Relaxed structures from a DFT study of the gas-phase ligand exchange Ru(CH2CHCH2)2(cod) + SiH3N(CH3)2 → Ru(CH2CHCH2)(N(CH3)2)(cod) + SiH3CH2CHCH2; cod: 1,5-cyclooctadiene

They can include metastable forms and fragments. Learned potentials proposed many of the starting structures.

A free molecule (13 C, 23 H, 1 N and 1 Ru atoms, singlet), relaxed in ωB97X-D3(BJ):
38
pbc="F F F"
Ru 0.574 0.118 0.306
C 1.616 -1.801 0.388
H 2.027 -2.189 -0.55
H 1.025 -2.523 0.954
C 2.386 -0.807 1.054
H 3.25 -0.395 0.528
C 1.841 -0.06 2.112
H 2.393 0.827 2.442
H 1.218 -0.522 2.883
C 1.541 2.117 -0.347
H 1.096 2.886 -1.007
H 0.597 1.925 0.393
H 2.254 2.572 0.359
N 1.991 0.944 -0.977
C 1.927 0.92 -2.424
H 2.095 -0.109 -2.776
H 2.742 1.536 -2.845
H 0.982 1.285 -2.876
C -0.91 -0.958 1.471
H -0.41 -1.494 2.284
C -1.082 0.427 1.66
H -0.716 0.846 2.605
C -2.188 1.24 1.01
H -3.144 1.078 1.545
H -1.946 2.307 1.138
C -2.337 0.932 -0.486
H -3.076 0.133 -0.651
H -2.74 1.816 -1.005
C -1.01 0.547 -1.131
H -0.627 1.281 -1.842
C -0.578 -0.78 -1.297
H 0.104 -0.984 -2.128
C -1.362 -1.984 -0.817
H -0.709 -2.866 -0.9
H -2.217 -2.171 -1.493
C -1.84 -1.834 0.637
H -2.863 -1.431 0.675
H -1.903 -2.83 1.103
